DFT results

At the r2SCAN with HSE06 band edges level, the point defect F(O) in fergusonite yttrium orthoniobate (space group C2/c) (site 8f at 0.16 0.29 0.66) (remark: further charges may be stable) shows an emission linewidth at room temperature for hole capture by the 0 charge state of 0.66 eV.
At the r2SCAN with HSE06 band edges level, Nb on Zr's site in ZrOS (space group P213) shows an emission linewidth at room temperature for hole capture by the 0 charge state of 0.44 eV.
According to r2SCAN+rVV10 with HSE06 band edges, the point defect C(P) in germanium diphosphide (space group Pbam) (site 4h at 0.05 0.9 0.5) has an emission linewidth at room temperature for electron capture by the 0 charge state of 0.30 eV.
At the r2SCAN with HSE06 band edges level, the point defect Li(Ca) in CaY2O4 (space group Cmcm) shows an emission linewidth at room temperature for electron capture by the 0 charge state of 0.68 eV.
At the r2SCAN with HSE06 band edges level, the point defect La(Ba) in BaTi2F10 (space group C2/c) (remark: further charges may be stable; Its formation energy is below zero at every Fermi level, so either the crystal takes up this defect in bulk, or a competing phase that would limit it isn't listed) shows an emission linewidth at room temperature for hole capture by the 0 charge state of 0.74 eV.
At the r2SCAN with HSE06 band edges level, the point defect Er(Ta) in B-tantalum(V) oxide (remark: further charges may be stable) shows an emission linewidth at room temperature for electron capture by the -1 charge state of 0.71 eV.
According to r2SCAN with HSE06 band edges, Fe on Zn's site in Sr2ZnWO6 (space group P21/c) (remark: further charges may be stable; The perfect crystal gains by a distortion that a defect or a carrier set off in another calculation, so it is probably unstable at 0 K, and these numbers are for the undistorted form) has an emission linewidth at room temperature for hole capture by the 0 charge state of 0.59 eV.
According to r2SCAN with HSE06 band edges, the point defect Al(Hf) in Sr4Hf3SnO12 (space group P-1) (site 1a at 0 0 0) (remark: further charges may be stable) has an emission linewidth at room temperature for electron capture by the 0 charge state of 0.67 eV.